DFT results

We ran revPBE on the (11-20) surface of In2GaTe2Se (space group P3m1) (6.3 Å film) (remark: doubtful: it includes the strain energy of another functional's geometry) and found that its surface energy is 0.15 J/m².